Calculated properties

Formula  Case  Functional  Remark  Isotropic ²⁵Mg hyperfine coupling a [MHz]  Axial ²⁵Mg hyperfine coupling b (A∥ = a + 2b) [MHz]
rock-salt MgO  $\mathrm{Co_{Mg}}$ defect, charge -1, spin 1, about Oh symmetry, nucleus: Mg with 6 O at 2.01 to 2.11 Å, 4.22 Å from the atom with the most spin, mean of 6 alike  DD-PBE0 on HSE06 geometries  the isotropic part lacks core polarization  -0.91  -0.11